the monoclinic PbTi3O7(101)/rhombohedral RbYS2(11-20) heterojunction was studied in r²SCAN+rVV10 with HSE06 band edges, where its valence-band edge of PbTi3O7 above that of RbYS2 equals -1.16 eV and its conduction-band edge of PbTi3O7 above that of RbYS2 equals -1.09 eV.
Within r²SCAN+rVV10 with HSE06 band edges, the monoclinic BiVO4(010)/tetragonal Ba2ZrS4(001) heterojunction is found to have a valence-band edge of BiVO4 above that of Ba2ZrS4 of -1.08 eV and a conduction-band edge of BiVO4 above that of Ba2ZrS4 of 0.700 eV.
Within r²SCAN+rVV10 with HSE06 band edges, the tetragonal LaSF(001)/tetragonal CuInSe2(110) heterojunction is found to have a valence-band edge of LaSF above that of CuInSe2 of -1.79 eV and a conduction-band edge of LaSF above that of CuInSe2 of -0.176 eV.
Within r²SCAN+rVV10 with HSE06 band edges, the hexagonal InGaO3(0001)/hexagonal K3Sb(0001) heterojunction is found to have a valence-band edge of InGaO3 above that of K3Sb of -3.44 eV and a conduction-band edge of InGaO3 above that of K3Sb of -1.01 eV.
Within r²SCAN+rVV10 with HSE06 band edges, the tetragonal SnO2(100)/monoclinic LaTaO4(100) heterojunction is found to have a valence-band edge of SnO2 above that of LaTaO4 of -0.227 eV and a conduction-band edge of SnO2 above that of LaTaO4 of -2.37 eV.
the trigonal SrZn2As2(0001)/cubic Rb2TeCl6(111) heterojunction was studied in r²SCAN+rVV10 with HSE06 band edges, where its valence-band edge of SrZn2As2 above that of Rb2TeCl6 equals 2.76 eV and its conduction-band edge of SrZn2As2 above that of Rb2TeCl6 equals 0.774 eV.
Within r²SCAN+rVV10 with HSE06 band edges, the cubic Cu3NbSe4(100)/tetragonal Cu2ZnSnSe4(001) heterojunction is found to have a valence-band edge of Cu3NbSe4 above that of Cu2ZnSnSe4 of -1.22 eV and a conduction-band edge of Cu3NbSe4 above that of Cu2ZnSnSe4 of 0.165 eV.
the cubic BaSnO3(100)/rhombohedral NaYS2(10-14) heterojunction was studied in r²SCAN+rVV10 with HSE06 band edges, where its valence-band edge of BaSnO3 above that of NaYS2 equals -1.57 eV and its conduction-band edge of BaSnO3 above that of NaYS2 equals -2.17 eV.
the cubic BaZrO3(110)/cubic Sc4C3(110) heterojunction was studied in r²SCAN+rVV10 with HSE06 band edges, where its valence-band edge of BaZrO3 above that of Sc4C3 equals -4.31 eV and its conduction-band edge of BaZrO3 above that of Sc4C3 equals -0.598 eV.
the trigonal BaMg2Sb2(0001)/hexagonal CaAgAs(10-10) heterojunction was studied in r²SCAN+rVV10 with HSE06 band edges, where its valence-band edge of BaMg2Sb2 above that of CaAgAs equals -1.09 eV.
the triclinic Te3SeO8(001)/hexagonal MoTe2(0001) heterojunction was studied in r²SCAN+rVV10 with HSE06 band edges, where its valence-band edge of Te3SeO8 above that of MoTe2 equals -1.78 eV and its conduction-band edge of Te3SeO8 above that of MoTe2 equals 0.925 eV.
the orthorhombic Ba2ZnAs2(110)/trigonal La2O3(0001) heterojunction was studied in r²SCAN+rVV10 with HSE06 band edges, where its valence-band edge of Ba2ZnAs2 above that of La2O3 equals 3.47 eV and its conduction-band edge of Ba2ZnAs2 above that of La2O3 equals -0.683 eV.
Within r²SCAN+rVV10 with HSE06 band edges, the rhombohedral RbHoSe2(0001)/rhombohedral NaInSe2(01-12) heterojunction, coincidence cell 2 (remark: 4f levels left out) is found to have a valence-band edge of RbHoSe2 above that of NaInSe2 of 1.77 eV and a conduction-band edge of RbHoSe2 above that of NaInSe2 of 2.56 eV.
Within r²SCAN+rVV10 with HSE06 band edges, the orthorhombic Ba2ZnSb2(010)/trigonal Hf2N2S(01-11) heterojunction, coincidence cell 2 is found to have a valence-band edge of Ba2ZnSb2 above that of Hf2N2S of 1.57 eV and a conduction-band edge of Ba2ZnSb2 above that of Hf2N2S of 0.433 eV.
the hexagonal GaN(10-10)/tetragonal CaMoO4(101) heterojunction was studied in r²SCAN+rVV10 with HSE06 band edges, where its valence-band edge of GaN above that of CaMoO4 equals 2.02 eV and its conduction-band edge of GaN above that of CaMoO4 equals 0.405 eV.
Within r²SCAN+rVV10 with HSE06 band edges, the rhombohedral SrNiF6(10-10)/orthorhombic CaPtO3(010) heterojunction is found to have a valence-band edge of SrNiF6 above that of CaPtO3 of -2.44 eV and a conduction-band edge of SrNiF6 above that of CaPtO3 of -1.71 eV.
the cubic BaZrO3(110)/cubic Rb2Te(110) heterojunction was studied in r²SCAN+rVV10 with HSE06 band edges, where its valence-band edge of BaZrO3 above that of Rb2Te equals -2.15 eV and its conduction-band edge of BaZrO3 above that of Rb2Te equals 0.00689 eV.
the tetragonal LaCuOS(102)/tetragonal AlGaAs2(100) [zincblende (110)] heterojunction was studied in r²SCAN+rVV10 with HSE06 band edges, where its valence-band edge of LaCuOS above that of AlGaAs2 equals -0.495 eV and its conduction-band edge of LaCuOS above that of AlGaAs2 equals 0.612 eV.
the tetragonal ZnGeAs2(100)/cubic SrTiO3(110) heterojunction, coincidence cell 3 was studied in r²SCAN+rVV10 with HSE06 band edges, where its valence-band edge of ZnGeAs2 above that of SrTiO3 equals 3.25 eV and its conduction-band edge of ZnGeAs2 above that of SrTiO3 equals 0.938 eV.
Fm-3m NaCl(110) on I-42d CuGaS2(101) was studied in r²SCAN+rVV10 with HSE06 band edges, where its valence-band edge of NaCl above that of CuGaS2 equals -3.87 eV and its conduction-band edge of NaCl above that of CuGaS2 equals 0.631 eV.
Within r²SCAN+rVV10 with HSE06 band edges, the tetragonal Cu2ZnSnSe4(100)/cubic Na2O(110) heterojunction is found to have a valence-band edge of Cu2ZnSnSe4 above that of Na2O of 1.19 eV and a conduction-band edge of Cu2ZnSnSe4 above that of Na2O of -1.64 eV.
the cubic CsCl(110)/cubic BeSe(110) heterojunction was studied in r²SCAN+rVV10 with HSE06 band edges, where its valence-band edge of CsCl above that of BeSe equals -0.397 eV and its conduction-band edge of CsCl above that of BeSe equals 2.86 eV.
Within r²SCAN+rVV10 with HSE06 band edges, the rhombohedral NaBiO3(0001)/hexagonal MoS2(0001) heterojunction is found to have a valence-band edge of NaBiO3 above that of MoS2 of -1.58 eV and a conduction-band edge of NaBiO3 above that of MoS2 of -0.396 eV.
Within r²SCAN+rVV10 with HSE06 band edges, Pnma CaSc2O4(100) on F-43m BP(111)B, fit 2 is found to have a valence-band edge of CaSc2O4 above that of BP of -3.15 eV and a conduction-band edge of CaSc2O4 above that of BP of 0.0929 eV.
Within r²SCAN+rVV10 with HSE06 band edges, the cubic CsBr(110)/monoclinic As2Se3(010) heterojunction is found to have a valence-band edge of CsBr above that of As2Se3 of -0.864 eV and a conduction-band edge of CsBr above that of As2Se3 of 2.74 eV.
the cubic AlP(110)/cubic AlAs(110) heterojunction was studied in r²SCAN+rVV10 with HSE06 band edges, where its valence-band edge of AlP above that of AlAs equals -0.736 eV and its conduction-band edge of AlP above that of AlAs equals -0.450 eV.
Within r²SCAN+rVV10 with HSE06 band edges, R-3 ZnSnF6(01-12) on P63/mmc MoSe2(0001) is found to have a valence-band edge of ZnSnF6 above that of MoSe2 of -6.05 eV and a conduction-band edge of ZnSnF6 above that of MoSe2 of -1.12 eV.
the cubic KZnF3(100)/cubic GaSb(100) heterojunction was studied in r²SCAN+rVV10 with HSE06 band edges, where its valence-band edge of KZnF3 above that of GaSb equals -4.28 eV and its conduction-band edge of KZnF3 above that of GaSb equals 1.48 eV.
the orthorhombic SiB3(110)/trigonal HfS2(0001) heterojunction was studied in r²SCAN+rVV10 with HSE06 band edges, where its valence-band edge of SiB3 above that of HfS2 equals 0.988 eV and its conduction-band edge of SiB3 above that of HfS2 equals 1.33 eV.
I-42d ZnSnP2(100) on Fm-3m NaCl(100) was studied in r²SCAN+rVV10 with HSE06 band edges, where its valence-band edge of ZnSnP2 above that of NaCl equals 2.09 eV and its conduction-band edge of ZnSnP2 above that of NaCl equals -2.88 eV.
Within r²SCAN+rVV10 with HSE06 band edges, P-31m SrSb2O6(10-12) on P4/nmm Ba2OTe(001) is found to have a valence-band edge of SrSb2O6 above that of Ba2OTe of -2.48 eV and a conduction-band edge of SrSb2O6 above that of Ba2OTe of -0.0406 eV.
Within r²SCAN+rVV10 with HSE06 band edges, the cubic MgSe2(110)/hexagonal MoTe2(0001) heterojunction is found to have a valence-band edge of MgSe2 above that of MoTe2 of -0.714 eV and a conduction-band edge of MgSe2 above that of MoTe2 of 0.743 eV.